am-InGaZnO4, O atom (bonded to 1 In, 2 Ga and 1 Zn; 3.10 Å from the defect) at interstitial H (charge -1; as a hydroxyl; nearest metals Zn at 2.2 Å, Ga at 2.4 Å, Ga at 2.6 Å, In at 2.7 Å and Ga at 3.1 Å)
functional: LAK on r2SCAN geometries
remark: such values missed their lab check; a learned potential made the glass; the structure isn't a minimum in HSE06; metals trap two of the electrons, and in HSE06 such forms are almost never as stable as charge +1; includes a lasting rearrangement of the glass
quadrupole coupling C_Q of ¹⁷O: -2.95 MHz

methylated amorphous SiO2 (a model of SiOCH), with 2.8 Si-CH3 and 1.4 OH per nm², reaction O-H* + benzaldehyde → O-(benzaldehyde·H)*, 1.45 nm² cell
functional: r2SCAN+rVV10
remark: not checked against measurements; one patch of a glass that a learned potential made; the slab may have a lower form
reaction energy (from the separated reactants to the adsorbed products): -0.59 eV

unpassivated (100) surface of silicon with p(2×2)-ordered asymmetric dimers, etch step PF3(g) → F (on 1 Si) + PF2 (on 1 Si) (PF3 breaking its P-F bond), lateral cell size: 1.18 nm²
functional: HSE06-D3(BJ)//r2SCAN+rVV10
remark: not checked against measurements; its electronic state is in doubt
reaction energy (from the separated reactants to the product): -1.71 eV

isolated slab with 6 metal-atom layers built from bulk antipolar Pbca HfO2 in the (010) orientation, clean surfaces, biaxial strain ε = +3%, indices of the 10.0 × 5.2 × 5.0 Å bulk cell
functional: PBEsol on r2SCAN+rVV10 geometries
remark: not checked against measurements
surface energy (mean of both faces, relative to the equally strained crystal): 1.5 J/m2
energy relative to the bulk monoclinic (P21/c) phase without strain: 522.4 meV per cation
energy of the equally strained crystal that it was cut from relative to the bulk monoclinic (P21/c) phase without strain: 117.1 meV per cation
magnitude of the difference between its faces' vacuum levels: 0.00 eV

thermal ALD of Ru on Ru(0001) from Ru(EtCp)(dmpd), then O2, then CH3OH, doses: 10 Pa for 2 s then 100 Pa for 10 s then 100 Pa for 10 s, with 5 s purges, dmpd: 2,4-dimethylpentadienyl
functional: a mean-field microkinetic model on optB88-vdW//rev-vdW-DF2 (worse than guessing on published processes)
remark: this model missed its lab check; the model has no sink for the precursor's carbon, so any that stays limits growth; self-limited growth
net Ru growth per cycle (300 °C): 1.2 atoms/nm²
net Ru growth per cycle (400 °C): 0.84 atoms/nm²

4H-SiC (P63mc) with P on 2.78% of the C sites (1.3×10²¹ cm⁻³), periodic array of neutral dopants, site beside 4 Si (hexagonal), at the undoped r2SCAN lattice, site symmetry 3m, no spin-orbit coupling
functional: LAK on r2SCAN geometries
remark: not checked against measurements; another form is close in energy, and other methods may prefer it
number of free electrons per dopant: 1

reaction CH3C(O)CHC(CH2)O* + O* → CH2C(O)CHC(CH2)O* + OH* on the Mo(321) surface
functional: optB88-vdW//rev-vdW-DF2
remark: the same calculation in rev-vdW-DF2 missed its lab check
activation barrier from the separately adsorbed reactants: 1.44 eV

amorphous Al2O3 on amorphous InGaZn4O7, O atom (bonded to 2 Al at 1.78 to 1.81 Å and 1 Zn at 2.20 Å; 4.1 Å from the defect's centre; 0.6 Å into the amorphous Al2O3 from the interface) at an O vacancy with 2 N in place of 2 O beside it (charge +3; spin moment 1 μB; 1.3 Å into the amorphous Al2O3 from the interface) in a stack
functional: HSE06 ΔSCF
remark: atoms' shifts narrowly missed their lab check; one small model of the interface; the mean of any spin-split line; includes a wider rearrangement of the stack; atoms move off their sites; includes this model's interface dipole
core-level O 1s binding-energy shift (relative to the mean line inside the amorphous InGaZn4O7 without the defect): 0.97 eV

alpha-arsenic(III) telluride, interstitial Si
functional: HSE06
distance from the Si atom to its nearest neighbour, As (charge +4): 2.34 Å
distance from the Si atom to its nearest neighbour, As (charge +2): 2.39 Å